Computed values

HSE06+D3 predicts that GaAlSe2 (P-6m2) has an onset of strong absorption (10 per μm) of 3.567 eV, a reflectance at 589 nm of 20.41 %, a refractive index at 589 nm of 2.648, an extinction coefficient at 589 nm of 0.000, a refractive index at 193 nm of 2.318 and an extinction coefficient at 193 nm of 2.303. PBEsol predicts that rhombohedral MoFeIrSn (R3m) has a volume of 15.1 Å³ per atom. HSE06 predicts that Ti3VCrN5 (R3m) (-1% biaxial strain in the (0001) plane) (remark: doubtful) has an energy relative to the unstrained cell of 3.583 meV/atom and a mean in-plane stress, positive in tension of -6.408 GPa. r2SCAN+D3(BJ) predicts that orthorhombic InGaS3 (Cmc21) ((010)-plane biaxial strain: -2.4%) has a hole mass (harmonic mean over directions) of 0.854 m_e, an energy relative to the unstrained cell of 11.96 meV/atom and a mean in-plane stress, positive in tension of -3.634 GPa.